Calculated properties

transition-state theory on r2SCAN-D4//PBE0-D3(BJ) gives the gas-phase reaction ZrCp2Me2 + NH3 → ZrCpMe2(NH2) + CpH (remark: not checked against measurements; the barrier from the reactants' complex may be much higher) a log10 of the rate per molecule in s⁻¹ under 100 Pa of the co-reactant (200 °C) of -12.0, a log10 of the rate per molecule in s⁻¹ under 100 Pa of the co-reactant (300 °C) of -9.4 and a log10 of the rate per molecule in s⁻¹ under 100 Pa of the co-reactant (400 °C) of -7.6.
transition-state theory on CCSD(T)//PBE0-D3(BJ) predicts that the gas-phase reaction IrCp(C2H4)2 + NH3 → Ir(NH2)(C2H4)2 + CpH (remark: not checked against measurements; the saddle lies below the separated products; the barrier from the reactants' complex may be much higher) has a log10 of the rate per molecule in s⁻¹ under 100 Pa of the co-reactant (200 °C) of -15.9, a log10 of the rate per molecule in s⁻¹ under 100 Pa of the co-reactant (300 °C) of -12.8 and a log10 of the rate per molecule in s⁻¹ under 100 Pa of the co-reactant (400 °C) of -10.7.
transition-state theory on r2SCAN-D4//PBE0-D3(BJ) predicts that the gas-phase reaction GeEt4 + H2O → GeEt3(OH) + C2H6 (remark: not checked against measurements; the barrier from the reactants' complex may be much higher) has a log10 of the rate per molecule in s⁻¹ under 100 Pa of the co-reactant (200 °C) of -18.4, a log10 of the rate per molecule in s⁻¹ under 100 Pa of the co-reactant (300 °C) of -14.6 and a log10 of the rate per molecule in s⁻¹ under 100 Pa of the co-reactant (400 °C) of -12.0.
transition-state theory on ωB97M(2)//PBE0-D3(BJ) predicts that the gas-phase reaction NbCl5 + H2O → NbCl4(OH) + HCl (remark: not checked against measurements; the barrier from the reactants' complex may be much higher) has a log10 of the rate per molecule in s⁻¹ under 100 Pa of the co-reactant (200 °C) of 1.3, a log10 of the rate per molecule in s⁻¹ under 100 Pa of the co-reactant (300 °C) of 1.6 and a log10 of the rate per molecule in s⁻¹ under 100 Pa of the co-reactant (400 °C) of 1.8.
transition-state theory on PBE0-D3(BJ) gives the gas-phase reaction Zr(MeCp)2Me(OMe) + HF → Zr(MeCp)MeF(OMe) + MeCpH (remark: not checked against measurements; the barrier from the reactants' complex may be much higher) a log10 of the rate per molecule in s⁻¹ under 100 Pa of the co-reactant (200 °C) of -2.4, a log10 of the rate per molecule in s⁻¹ under 100 Pa of the co-reactant (300 °C) of -1.5 and a log10 of the rate per molecule in s⁻¹ under 100 Pa of the co-reactant (400 °C) of -0.9.
transition-state theory on PBE0-D3(BJ) gives the gas-phase reaction Zr(OMe)4 + H2O → Zr(OH)(OMe)3 + MeOH (remark: not checked against measurements; the saddle lies below the separated products; the reactants first form a complex; the barrier from the reactants' complex may be much higher) a log10 of the rate per molecule in s⁻¹ under 100 Pa of the co-reactant (200 °C) of 3.9, a log10 of the rate per molecule in s⁻¹ under 100 Pa of the co-reactant (300 °C) of 3.8 and a log10 of the rate per molecule in s⁻¹ under 100 Pa of the co-reactant (400 °C) of 3.8.
transition-state theory on CCSD(T)//PBE0-D3(BJ) predicts that the gas-phase reaction SbF3 + H2O → SbF2(OH) + HF (remark: not checked against measurements; the barrier from the reactants' complex may be much higher) has a log10 of the rate per molecule in s⁻¹ under 100 Pa of the co-reactant (200 °C) of -1.1, a log10 of the rate per molecule in s⁻¹ under 100 Pa of the co-reactant (300 °C) of -0.4 and a log10 of the rate per molecule in s⁻¹ under 100 Pa of the co-reactant (400 °C) of 0.1.
transition-state theory on CCSD(T)//PBE0-D3(BJ) gives the gas-phase reaction PF3 + H2O → PF2(OH) + HF (remark: not checked against measurements; the barrier from the reactants' complex may be much higher) a log10 of the rate per molecule in s⁻¹ under 100 Pa of the co-reactant (200 °C) of -13.9, a log10 of the rate per molecule in s⁻¹ under 100 Pa of the co-reactant (300 °C) of -10.9 and a log10 of the rate per molecule in s⁻¹ under 100 Pa of the co-reactant (400 °C) of -8.9.
transition-state theory on ωB97M-V//PBE0-D3(BJ) gives the gas-phase reaction Te(iPr)2 + NH3 → Te(iPr)(NH2) + C3H8 (remark: not checked against measurements; the barrier from the reactants' complex may be much higher) a log10 of the rate per molecule in s⁻¹ under 100 Pa of the co-reactant (200 °C) of -25.0, a log10 of the rate per molecule in s⁻¹ under 100 Pa of the co-reactant (300 °C) of -20.2 and a log10 of the rate per molecule in s⁻¹ under 100 Pa of the co-reactant (400 °C) of -16.8.
transition-state theory on CCSD(T)//PBE0-D3(BJ) predicts that the gas-phase reaction TaH5 + H2O → TaH4(OH) + H2 (remark: not checked against measurements; the reactants first form a complex; the barrier from the reactants' complex may be much higher) has a log10 of the rate per molecule in s⁻¹ under 100 Pa of the co-reactant (300 °C) of 6.6 and a log10 of the rate per molecule in s⁻¹ under 100 Pa of the co-reactant (400 °C) of 6.0.
transition-state theory on ωB97M-V//PBE0-D3(BJ) gives the gas-phase reaction Si(NEt2)4 + NH3 → Si(NH2)(NEt2)3 + HNEt2 (remark: not checked against measurements; the barrier from the reactants' complex may be much higher) a log10 of the rate per molecule in s⁻¹ under 100 Pa of the co-reactant (200 °C) of -18.8, a log10 of the rate per molecule in s⁻¹ under 100 Pa of the co-reactant (300 °C) of -15.2 and a log10 of the rate per molecule in s⁻¹ under 100 Pa of the co-reactant (400 °C) of -12.6.
transition-state theory on PBE0-D3(BJ) gives the gas-phase reaction Rh(acac)3 + HF → RhF(acac)2 + Hacac (acac: acetylacetonato) (remark: not checked against measurements; the saddle lies below the separated products; the barrier from the reactants' complex may be much higher) a log10 of the rate per molecule in s⁻¹ under 100 Pa of the co-reactant (200 °C) of -7.4, a log10 of the rate per molecule in s⁻¹ under 100 Pa of the co-reactant (300 °C) of -5.5 and a log10 of the rate per molecule in s⁻¹ under 100 Pa of the co-reactant (400 °C) of -4.2.